Relaxed structures from a DFT study of these cases:
- an N vacancy with added 2 F near the interface of SiO2 on the polar faces of Al0.25Ga0.75N
- an N vacancy near the interface of SiO2 on the polar faces of Al0.25Ga0.75N

They can include metastable forms and reference structures, such as a clean host or a free molecule. Learned potentials proposed many of the starting structures, and made any amorphous part.

A periodic cell (Al20F2Ga59H6N74O73Si33, charge -1), relaxed in r2SCAN:
267
Lattice="11.4786 0 0 -0.4415 11.4701 0 0.8757 -0.6175 24.9292" pbc="T T T"
N 8.484 7.174 0.496
N 2.299 8.837 0.456
N 4.62 11.056 0.577
N 9.403 4.151 0.674
N 6.237 4.887 0.743
N 3.296 5.71 0.714
N 0.161 6.441 0.694
N 5.414 7.929 0.689
N 1.034 3.383 0.84
N 10.751 9.552 0.843
N 7.779 10.323 0.842
N 1.877 0.404 0.861
N 10.375 1.124 0.925
N 7.225 1.897 0.861
N 4.13 2.683 0.944
Ga 10.292 7.702 1.238
Ga 4.093 9.297 1.228
Ga 3.741 0.835 1.311
Ga 11.157 4.692 1.333
Ga 8.029 5.397 1.256
Ga 1.92 7.024 1.274
Ga 7.212 8.512 1.318
Al 1.048 10.056 1.289
Ga 6.786 0.078 1.351
Ga 9.015 2.385 1.402
Ga 2.787 3.965 1.421
Al 5.018 6.168 1.381
Al 9.485 10.844 1.435
Al 0.596 1.645 1.458
Ga 5.907 3.16 1.494
N 8.041 5.434 3.236
N 10.283 7.703 3.211
N 4.114 9.212 3.22
N 1.11 9.962 3.198
N 6.779 0.071 3.297
N 3.732 0.835 3.28
N 0.636 1.625 3.317
N 8.984 2.39 3.34
N 2.814 3.985 3.35
N 11.18 4.676 3.274
N 5.012 6.208 3.278
N 1.981 7 3.252
N 7.162 8.469 3.26
N 9.454 10.774 3.304
N 5.914 3.193 3.402
Ga 1.956 0.303 3.884
Ga 10.333 1.104 3.927
Ga 4.125 2.637 3.94
Ga 1.04 3.419 3.944
Ga 9.403 4.196 3.92
Al 6.325 4.963 3.921
Al 3.268 5.733 3.915
Ga 0.177 6.464 3.884
Ga 8.523 7.206 3.895
Al 5.425 7.975 3.884
Al 2.395 8.744 3.894
Ga 10.794 9.482 3.873
Ga 7.671 10.258 3.917
Ga 4.578 11.001 3.927
Ga 7.217 1.859 3.957
N 1.95 0.295 5.821
N 6.336 4.954 5.809
N 3.243 5.734 5.81
N 0.211 6.425 5.849
N 8.538 7.221 5.84
N 5.417 8.01 5.795
N 2.435 8.713 5.811
N 10.8 9.48 5.816
N 10.333 1.08 5.854
N 7.205 1.815 5.883
N 4.122 2.625 5.87
N 1.009 3.414 5.867
N 9.462 4.194 5.859
N 7.64 10.281 5.867
N 4.612 10.98 5.887
Ga 8.998 2.375 6.438
Ga 9.452 10.745 6.45
Al 6.781 0.063 6.469
Ga 3.71 0.813 6.473
Ga 0.636 1.588 6.462
Ga 5.908 3.161 6.471
Ga 2.792 3.938 6.461
Al 11.205 4.67 6.459
Ga 8.095 5.437 6.512
Ga 5.016 6.221 6.521
Al 1.952 6.97 6.452
Ga 10.324 7.707 6.468
Ga 7.186 8.475 6.499
Al 4.151 9.238 6.511
Ga 1.091 9.978 6.487
N 9.004 2.357 8.347
N 11.215 4.624 8.333
N 1.966 6.955 8.337
N 6.802 0.085 8.35
N 3.67 0.864 8.41
N 0.672 1.519 8.393
N 5.881 3.187 8.412
N 2.822 3.889 8.386
N 10.302 7.714 8.401
N 4.207 9.23 8.446
N 1.119 10.006 8.443
N 9.466 10.716 8.385
N 8.056 5.406 8.455
N 5.07 6.207 8.5
N 7.15 8.439 8.455
Ga 10.331 1.072 8.938
Al 4.129 2.654 8.925
Al 1.96 0.288 9.038
Ga 7.238 1.887 8.998
Ga 1.054 3.331 9.04
Ga 9.444 4.133 9.011
Ga 0.175 6.424 8.972
Ga 7.669 10.237 8.975
Al 6.339 4.903 9.109
Ga 3.26 5.662 9.076
Ga 8.537 7.203 9.103
Ga 2.436 8.698 9.118
Ga 10.827 9.468 9.072
Ga 4.616 11.071 9.099
Al 5.444 7.962 9.183
N 10.328 1.072 10.838
N 4.114 2.634 10.764
N 7.305 1.892 10.933
N 9.442 4.044 10.916
N 0.155 6.397 10.859
N 7.681 10.236 10.906
N 2.029 0.263 10.963
N 1.007 3.205 10.977
N 6.364 4.824 11.048
N 3.208 5.617 11.015
N 8.542 7.199 11.035
N 10.859 9.499 11.05
N 5.422 7.901 11.145
N 2.415 8.553 11.059
Ga 3.908 0.771 11.171
Ga 9.483 10.766 11.373
Ga 6.855 0.123 11.493
Ga 11.214 4.59 11.493
Al 1.827 6.808 11.544
Al 0.591 1.427 11.573
Al 9.062 2.316 11.56
Ga 5.843 3.009 11.585
Ga 8.181 5.357 11.636
Ga 2.771 3.778 11.655
Ga 5.012 6.026 11.719
Ga 10.358 7.66 11.723
Ga 7.243 8.478 11.733
Ga 1.2 9.953 11.757
Al 3.983 8.665 12.096
F 4.303 10.308 12.349
O 11.637 0.749 13.136
O 5.179 2.136 13.095
O 9.351 2.074 13.247
H 2.751 3.7 13.176
O 11.33 4.951 13.248
F 1.742 6.902 13.2
H 10.447 7.803 13.237
O 7.008 0.065 13.256
O 8.657 5.299 13.372
O 7.428 8.985 13.482
O 1.784 9.857 13.506
O 5.068 6.039 13.564
Si 10.292 1.016 14.023
O 3.761 8.147 14.094
Si 7.412 10.474 14.116
O 8.993 11.053 14.137
Si 10.058 5.235 14.161
Si 5.243 2.502 14.664
O 6.465 3.594 14.746
Si 2.791 9.458 14.667
Si 4.235 6.612 14.803
O 3.901 10.593 14.92
O 3.802 3.087 15.148
O 10.162 6.574 15.124
O 3.002 5.615 15.203
O 10.058 4.05 15.257
O 10.793 1.566 15.468
O 6.591 10.484 15.534
O 1.159 3.532 15.625
O 5.592 1.264 15.654
Si 5.562 -0.344 15.839
Si 2.691 4.096 15.751
O 7.786 5.762 15.877
Si 11.106 3.084 15.981
Si 7.148 4.255 16.044
O 2.113 9.038 16.066
Si 9.033 6.78 16.24
O 5.075 6.867 16.221
O 8.761 8.39 16.439
O 11.112 9.643 16.674
O 8.097 3.163 16.759
O 5.895 4.505 17.056
O 2.896 4.119 17.336
Si 1.086 9.233 17.296
Si 9.614 9.482 17.293
O 4.699 10.663 17.331
O 8.793 10.872 17.514
O 10.635 3.149 17.558
Si 5.597 6.012 17.56
O 9.506 6.306 17.723
Si 9.072 3.087 18.05
O 1.029 7.817 18.099
O 1.59 10.423 18.311
O 6.941 6.458 18.42
O 4.399 5.878 18.639
Si 8.562 0.104 18.842
O 8.825 1.689 18.813
Si 3.231 4.746 18.753
O 9.925 8.998 18.82
Si 8.436 5.915 18.877
Si 4.994 10.998 18.877
O 7.011 -0.225 18.984
O 8.595 4.299 19.044
O 4.693 0.933 19.205
O 1.935 5.536 19.307
Si 1.408 7.049 19.482
O 3.652 3.474 19.654
Si 1.811 -0.334 19.766
O 2.217 1.239 19.825
O 4.524 9.724 19.796
Si 3.703 1.909 20.035
O 2.582 7.92 20.162
Si 10.027 9.918 20.158
O 8.779 10.927 20.183
O 11.32 10.884 20.2
O 8.88 6.614 20.265
O 11.575 6.873 20.421
Si 3.345 9.197 20.785
O 2.301 10.434 20.89
Si 10.151 7.188 21.088
O 10.039 8.794 21.308
O 4.301 1.949 21.538
O 5.806 -0.226 22.054
O 3.706 8.747 22.315
Si 5.232 1.171 22.585
O 10.064 6.482 22.571
O 5.362 4.209 23.214
O 1.605 7.302 23.22
O 6.172 8.642 23.16
O 11.47 4.297 23.269
O 2.76 4.688 23.337
O 6.425 1.942 23.38
O 10.217 1.919 23.365
O 8.776 4.092 23.371
O 7.387 6.254 23.407
O 1.554 0.875 23.487
O 4.669 6.62 23.539
Ga 6.008 10.384 23.508
O 8.198 -0.555 23.56
O 8.727 8.338 23.572
Si 2.718 8.387 23.572
O 10.333 10.353 23.618
O 4.134 0.612 23.721
Ga 7.017 3.719 23.729
Ga 1.201 5.572 23.669
Si 8.937 6.754 23.696
O 1.963 9.845 23.688
Si 10.211 3.463 23.786
Si 4.207 5.078 23.843
Si 6.142 7.243 23.843
Ga 11.288 0.592 23.878
Si 2.711 -0.073 24.029
Si 8.859 9.865 24.001
H 1.941 2.75 24.744
H 8.063 1.247 24.765
H 11.578 9.028 24.751
H 5.107 2.103 24.861

A periodic cell (Al20F2Ga59H6N74O73Si33, charge +1), relaxed in HSE06:
267
Lattice="11.4786 0 0 -0.4415 11.4701 0 0.8757 -0.6175 24.9292" pbc="T T T"
N 8.513 7.268 0.541
N 2.325 8.924 0.457
N 4.657 11.161 0.6
N 9.429 4.248 0.703
N 6.264 4.984 0.747
N 3.323 5.807 0.736
N 0.184 6.529 0.733
N 5.45 8.031 0.711
N 1.924 0.509 0.879
N 10.41 1.224 0.945
N 7.256 2.002 0.877
N 4.17 2.786 0.944
N 1.07 3.489 0.861
N 10.791 9.656 0.858
N 7.821 10.423 0.874
Ga 10.328 7.805 1.248
Ga 4.124 9.398 1.214
Ga 3.788 0.945 1.318
Ga 8.051 5.49 1.268
Ga 1.95 7.121 1.27
Ga 7.248 8.613 1.325
Al 1.09 10.158 1.283
Ga 6.826 0.184 1.353
Ga 9.048 2.486 1.41
Ga 2.825 4.066 1.429
Ga 11.184 4.785 1.351
Al 5.051 6.266 1.381
Al 9.53 10.95 1.447
Al 0.632 1.753 1.46
Ga 5.939 3.271 1.502
N 10.325 7.826 3.23
N 4.163 9.339 3.231
N 1.154 10.091 3.202
N 6.828 0.202 3.313
N 3.783 0.972 3.301
N 0.68 1.763 3.33
N 11.22 4.797 3.298
N 8.081 5.553 3.262
N 5.057 6.324 3.289
N 2.025 7.118 3.26
N 7.213 8.592 3.269
N 9.504 10.903 3.32
N 9.024 2.52 3.358
N 5.953 3.318 3.417
N 2.86 4.109 3.367
Ga 2.002 0.438 3.855
Ga 10.375 1.239 3.916
Ga 9.447 4.325 3.932
Al 6.368 5.084 3.932
Al 3.315 5.859 3.914
Ga 0.221 6.588 3.87
Ga 8.565 7.328 3.899
Al 5.483 8.092 3.86
Al 2.438 8.864 3.865
Ga 10.838 9.605 3.862
Ga 7.719 10.381 3.897
Ga 4.63 11.133 3.91
Ga 7.259 1.995 3.958
Ga 4.17 2.78 3.952
Ga 1.088 3.56 3.953
N 2.004 0.462 5.805
N 6.384 5.085 5.838
N 3.303 5.876 5.83
N 0.265 6.57 5.844
N 5.503 8.134 5.777
N 2.477 8.854 5.787
N 10.849 9.625 5.817
N 10.381 1.246 5.857
N 7.253 1.979 5.899
N 4.169 2.795 5.905
N 1.072 3.59 5.897
N 9.518 4.349 5.887
N 8.59 7.362 5.858
N 7.706 10.425 5.853
N 4.675 11.136 5.906
Al 6.88 0.218 6.431
Ga 3.752 0.988 6.43
Ga 0.689 1.761 6.42
Ga 9.043 2.538 6.437
Al 1.997 7.109 6.415
Ga 10.384 7.839 6.444
Al 4.215 9.349 6.394
Ga 1.142 10.145 6.422
Ga 9.507 10.907 6.418
Ga 5.953 3.308 6.51
Ga 2.849 4.102 6.505
Al 11.258 4.841 6.475
Ga 8.14 5.583 6.519
Ga 5.078 6.367 6.509
Ga 7.26 8.637 6.496
N 6.901 0.24 8.336
N 2.021 7.118 8.315
N 4.287 9.337 8.305
N 3.763 1.018 8.412
N 0.75 1.738 8.354
N 9.033 2.538 8.361
N 11.27 4.836 8.382
N 10.379 7.849 8.386
N 1.178 10.214 8.386
N 9.536 10.92 8.36
N 5.918 3.337 8.492
N 2.892 4.08 8.493
N 8.09 5.56 8.479
N 5.135 6.381 8.519
N 7.254 8.636 8.479
Ga 4.676 11.169 8.674
Ga 10.412 1.281 8.877
Ga 2.505 8.882 8.922
Ga 10.861 9.628 8.943
Al 2.029 0.512 8.981
Ga 7.279 2.025 9.017
Al 4.183 2.779 9.002
Ga 1.073 3.522 9.023
Ga 9.492 4.309 9.015
Ga 0.27 6.632 9.047
Ga 7.779 10.436 9.039
Ga 3.334 5.916 9.088
Ga 8.618 7.346 9.084
Al 5.544 8.14 9.13
Al 6.377 5.075 9.159
F 4.9 10.935 10.611
N 10.425 1.374 10.758
N 1.974 0.518 10.874
N 4.093 2.824 10.882
N 9.534 4.246 10.939
N 2.599 8.929 10.858
N 10.947 9.619 10.897
N 7.318 2.053 10.984
N 1.059 3.456 11.045
N 0.364 6.688 10.979
N 8.652 7.32 11.014
N 7.964 10.463 10.991
N 6.355 5.036 11.133
N 3.27 5.967 11.136
N 5.499 8.229 11.102
Ga 1.234 10.171 11.225
Ga 2.799 4.15 11.293
Ga 9.774 11.021 11.362
Al 9.118 2.509 11.495
Ga 11.287 4.885 11.531
Al 0.616 1.614 11.588
Ga 5.857 3.166 11.606
Ga 7.383 8.653 11.64
Al 4.223 9.568 11.573
Ga 8.217 5.519 11.663
Al 2.019 7.313 11.736
Ga 10.429 7.869 11.738
Ga 7.431 0.398 11.893
Ga 5.083 6.392 11.864
Ga 3.415 1.378 12.041
F 3.475 10.901 12.51
O 11.207 0.351 12.929
H 2.243 1.894 13.035
O 5.104 1.952 13.04
O 8.934 1.587 13.054
O 6.206 10.846 13.128
O 11.345 5.167 13.306
O 2.156 8.114 13.321
H 10.462 8.054 13.264
O 8.638 5.094 13.367
O 7.527 8.607 13.446
O 4.979 6.311 13.693
Si 9.96 0.67 13.986
Si 7.201 10.001 14.147
Si 10.018 5.118 14.199
O 8.618 10.836 14.321
Si 5.126 1.974 14.692
O 3.202 4.768 14.809
Si 2.63 8.533 14.825
O 3.812 9.668 14.753
O 6.269 3.097 14.974
O 10.12 3.765 15.078
Si 4.216 6.045 15.089
O 3.636 2.3 15.215
O 5.444 0.555 15.344
O 10.64 1.29 15.286
O 9.971 6.349 15.254
O 3.236 7.239 15.538
O 6.344 9.842 15.501
O 1.13 3.06 15.551
Si 2.679 3.509 15.696
Si 4.858 10.457 15.721
O 1.497 9.128 15.8
Si 11.051 2.749 15.886
O 7.723 5.19 16
Si 7.095 3.696 16.238
O 5.166 5.917 16.414
Si 8.817 6.367 16.368
O 8.358 7.924 16.549
O 10.625 9.365 16.65
O 8.203 2.63 16.704
O 2.938 3.856 17.217
Si 0.668 9.141 17.183
Si 9.182 9.093 17.326
O 4.393 10.305 17.25
O 10.658 2.761 17.466
O 6.039 3.776 17.466
O 8.305 10.441 17.51
O 9.425 5.945 17.805
Si 5.612 5.291 17.862
Si 9.128 2.629 18.046
O 0.845 7.762 18.037
O 1.134 10.37 18.163
Si 2.986 4.43 18.708
O 6.92 5.885 18.658
Si 8.225 -0.221 18.833
O 8.882 1.249 18.818
O 9.578 8.65 18.831
Si 4.649 10.862 18.753
O 6.633 -0.184 18.871
O 4.358 5.285 18.869
O 1.709 5.378 18.936
O 4.236 0.75 18.973
O 8.687 3.831 19.046
Si 8.467 5.443 19.008
Si 1.304 6.888 19.328
O 3.005 3.145 19.652
Si 0.963 10.835 19.724
O 4.237 9.673 19.779
Si 3.368 1.63 20.027
O 2.63 7.544 19.982
O 1.932 0.854 20.066
Si 9.666 9.625 20.126
O 10.878 10.689 20.089
O 8.308 10.487 20.168
O 8.961 6.127 20.378
O 11.576 6.747 20.414
Si 3.109 8.926 20.669
O 1.792 9.861 20.706
Si 10.144 6.957 21.111
O 9.846 8.538 21.281
O 4.262 1.808 21.366
O 5.793 -0.211 22.073
O 3.571 8.623 22.198
Si 5.227 1.215 22.512
O 10.104 6.459 22.674
O 5.359 4.281 23.237
O 6.143 8.727 23.186
O 6.42 2.033 23.25
O 11.516 4.324 23.308
O 1.505 7.415 23.327
O 10.22 1.981 23.419
O 8.79 4.144 23.403
O 2.774 4.82 23.363
O 7.417 6.339 23.438
O 1.577 0.96 23.53
Ga 6.05 10.472 23.519
O 8.236 -0.48 23.598
O 4.706 6.702 23.575
Si 2.693 8.447 23.562
O 8.744 8.409 23.627
O 10.366 10.416 23.632
O 4.152 0.766 23.716
Ga 7.024 3.779 23.699
Ga 1.194 5.652 23.7
Si 8.962 6.827 23.747
O 2.079 9.963 23.673
Si 10.228 3.53 23.813
Ga 11.313 0.661 23.885
Si 4.227 5.173 23.864
Si 6.173 7.329 23.863
Si 2.76 0.041 24.048
Si 8.896 9.94 24.032
H 8.114 1.351 24.782
H 1.969 2.858 24.766
H 11.608 9.126 24.767
H 5.122 2.194 24.857

A periodic cell (Al20F2Ga59H6N74O73Si33, net moment 1 μB), relaxed in HSE06:
267
Lattice="11.4786 0 0 -0.4415 11.4701 0 0.8757 -0.6175 24.9292" pbc="T T T"
N 2.275 8.84 0.44
N 8.466 7.186 0.491
N 4.592 11.062 0.587
N 9.37 4.161 0.675
N 6.213 4.895 0.735
N 3.269 5.717 0.701
N 0.132 6.446 0.689
N 5.397 7.932 0.678
N 1.004 3.394 0.837
N 10.725 9.562 0.833
N 7.749 10.321 0.842
N 1.846 0.412 0.871
N 10.34 1.141 0.928
N 7.191 1.905 0.867
N 4.103 2.696 0.955
Ga 7.999 5.411 1.239
Ga 1.893 7.03 1.244
Ga 10.266 7.712 1.219
Ga 4.066 9.297 1.203
Ga 6.76 0.085 1.343
Ga 3.712 0.847 1.302
Ga 11.124 4.699 1.318
Ga 7.188 8.512 1.298
Al 1.021 10.062 1.265
Al 0.561 1.659 1.45
Ga 8.978 2.398 1.394
Ga 2.755 3.978 1.407
Al 4.99 6.173 1.359
Al 9.457 10.857 1.415
Ga 5.878 3.174 1.489
N 7.997 5.449 3.227
N 1.939 7.009 3.231
N 10.239 7.718 3.194
N 7.123 8.482 3.243
N 4.073 9.225 3.209
N 1.066 9.98 3.182
N 6.736 0.089 3.297
N 3.692 0.853 3.281
N 0.592 1.648 3.312
N 8.934 2.408 3.337
N 2.771 3.999 3.34
N 11.134 4.689 3.263
N 4.971 6.216 3.259
N 9.41 10.793 3.29
N 5.872 3.208 3.4
Ga 0.13 6.479 3.847
Al 5.388 7.981 3.844
Ga 10.746 9.496 3.837
Ga 1.91 0.324 3.85
Ga 10.286 1.125 3.898
Ga 7.171 1.879 3.949
Ga 4.083 2.662 3.923
Ga 0.997 3.443 3.928
Ga 9.358 4.214 3.902
Al 6.282 4.976 3.906
Al 3.227 5.747 3.888
Ga 8.478 7.22 3.872
Al 2.345 8.753 3.853
Ga 7.626 10.27 3.886
Ga 4.536 11.016 3.901
N 1.889 0.333 5.799
N 10.271 1.113 5.832
N 9.402 4.218 5.847
N 6.278 4.966 5.802
N 3.193 5.747 5.788
N 0.145 6.447 5.813
N 8.479 7.241 5.821
N 5.376 8.011 5.754
N 2.359 8.729 5.773
N 10.734 9.504 5.785
N 7.582 10.301 5.844
N 7.145 1.843 5.888
N 4.069 2.654 5.862
N 0.958 3.448 5.858
N 4.554 11.001 5.889
Al 6.742 0.087 6.432
Ga 3.639 0.859 6.425
Ga 0.567 1.627 6.431
Ga 8.942 2.405 6.421
Al 11.144 4.701 6.432
Al 1.885 6.971 6.388
Ga 10.264 7.728 6.427
Al 4.09 9.22 6.399
Ga 1.016 10.018 6.425
Ga 9.391 10.778 6.402
Ga 5.842 3.187 6.48
Ga 2.741 3.96 6.458
Ga 8.033 5.46 6.49
Ga 4.961 6.235 6.492
Ga 7.133 8.497 6.466
N 8.927 2.391 8.338
N 11.139 4.672 8.312
N 1.89 6.947 8.27
N 4.125 9.199 8.326
N 9.381 10.767 8.335
N 6.722 0.102 8.354
N 3.625 0.874 8.404
N 0.595 1.578 8.367
N 5.803 3.215 8.441
N 2.775 3.904 8.395
N 7.977 5.434 8.436
N 10.228 7.746 8.365
N 7.087 8.474 8.431
N 1.02 10.072 8.389
N 5.003 6.234 8.479
Ga 4.503 11.018 8.722
Ga 10.256 1.101 8.916
Ga 0.105 6.468 8.944
Ga 2.322 8.71 8.916
Al 1.894 0.365 8.991
Ga 7.162 1.922 8.975
Al 4.062 2.655 8.991
Ga 0.982 3.391 9.002
Ga 9.371 4.178 8.983
Ga 10.704 9.513 8.996
Ga 7.62 10.261 8.961
Al 6.266 4.95 9.126
Ga 3.202 5.694 9.059
Ga 8.469 7.22 9.073
Al 5.383 7.982 9.128
N 10.207 1.119 10.816
N 4.038 2.675 10.831
N 11.597 6.491 10.837
N 2.306 8.686 10.832
N 1.854 0.374 10.893
N 7.216 1.937 10.923
N 0.929 3.303 10.941
N 9.376 4.126 10.893
N 7.661 10.278 10.884
F 4.5 10.745 10.904
N 3.142 5.726 11.008
N 8.473 7.228 11.005
N 10.728 9.542 10.984
N 6.274 4.931 11.081
N 5.313 8.047 11.101
Ga 1.058 10.033 11.317
Al 0.451 1.537 11.477
Al 8.997 2.411 11.507
Ga 11.148 4.692 11.474
Al 1.794 6.953 11.516
Ga 9.42 10.825 11.504
Ga 7.019 0.207 11.557
Ga 5.774 3.107 11.593
Ga 2.674 3.93 11.635
Ga 8.114 5.413 11.676
Ga 10.28 7.7 11.703
Ga 7.172 8.509 11.664
Al 3.884 9.149 11.715
Ga 4.91 6.186 11.801
Ga 3.444 1.193 11.921
O 11.608 0.91 13.077
O 5.339 2.195 13.145
O 6.726 -0.264 13.218
O 9.228 2.137 13.203
H 2.705 3.655 13.152
O 11.325 5.065 13.219
F 1.804 7.159 13.16
H 10.388 7.865 13.221
O 3.058 9.575 13.192
O 8.669 5.285 13.391
O 7.506 8.87 13.428
O 4.987 6.144 13.626
O 8.96 11.071 13.654
Si 10.231 1.095 13.907
Si 7.419 10.356 14.005
Si 10.07 5.241 14.188
Si 5.362 2.432 14.745
Si 3.154 9.319 14.813
O 6.47 3.606 14.944
Si 4.294 6.376 15.069
O 3.693 7.86 15.132
O 3.841 2.778 15.183
O 10.2 4.013 15.235
O 10.135 6.556 15.175
O 4.244 10.43 15.18
O 3.088 5.289 15.268
O 10.663 1.484 15.409
O 6.92 10.5 15.529
O 1.241 3.258 15.643
O 5.86 1.203 15.662
Si 2.767 3.805 15.827
O 1.831 9.517 15.754
Si 5.894 -0.376 15.97
Si 11.153 2.959 15.964
O 7.903 5.562 16.064
Si 7.274 4.063 16.258
O 5.286 6.354 16.389
Si 9.066 6.684 16.362
O 8.695 8.271 16.57
O 10.919 9.722 16.722
O 8.301 2.944 16.808
Si 0.991 9.422 17.142
O 3.04 3.835 17.401
O 6.164 4.165 17.439
Si 9.483 9.412 17.425
O 5.173 10.717 17.497
O 10.789 3.015 17.553
O 8.572 10.727 17.739
Si 5.752 5.686 17.804
O 9.626 6.248 17.82
O 1.09 7.986 17.94
Si 9.259 2.939 18.123
O 1.515 10.571 18.191
O 7.063 6.264 18.621
Si 3.2 4.651 18.763
O 4.49 5.635 18.801
O 9.892 8.905 18.911
Si 5.515 -0.356 19.048
O 9.093 1.585 18.966
O 1.911 5.604 18.96
Si 8.595 5.782 18.983
Si 8.562 0.074 19.093
O 8.804 4.172 19.085
O 4.56 0.948 19.198
Si 1.458 7.118 19.28
O 7.003 0.098 19.424
Si 1.757 -0.345 19.711
O 3.409 3.473 19.835
O 2.131 1.212 19.924
O 4.567 9.785 19.853
O 2.7 7.874 19.985
Si 3.599 1.9 20.104
O 11.272 10.865 20.146
Si 10.043 9.838 20.23
O 11.7 6.907 20.333
O 9.044 6.48 20.361
O 8.76 10.786 20.377
Si 3.344 9.158 20.717
O 2.225 10.32 20.775
Si 10.31 7.139 21.116
O 10.184 8.731 21.377
O 4.287 1.932 21.563
O 5.762 -0.221 22.11
O 3.648 8.699 22.256
Si 5.212 1.184 22.624
O 10.173 6.49 22.634
O 5.352 4.226 23.204
O 1.566 7.312 23.233
O 6.148 8.646 23.162
O 11.479 4.258 23.286
O 2.747 4.715 23.328
O 10.171 1.921 23.38
O 6.404 1.96 23.405
O 8.769 4.117 23.372
O 7.404 6.271 23.391
O 1.526 0.881 23.511
O 4.671 6.627 23.535
Si 2.692 8.39 23.543
Ga 5.996 10.381 23.525
O 8.179 -0.553 23.584
O 8.724 8.343 23.552
Ga 7.006 3.736 23.715
Ga 1.177 5.574 23.66
Si 8.96 6.761 23.679
O 1.98 9.865 23.678
O 10.312 10.36 23.651
O 4.106 0.65 23.763
Si 10.19 3.466 23.787
Si 4.195 5.091 23.826
Si 6.146 7.242 23.829
Ga 11.258 0.604 23.875
Si 2.691 -0.056 24.043
Si 8.838 9.863 24.004
H 1.905 2.752 24.743
H 11.548 9.043 24.743
H 8.026 1.256 24.773
H 5.085 2.116 24.874
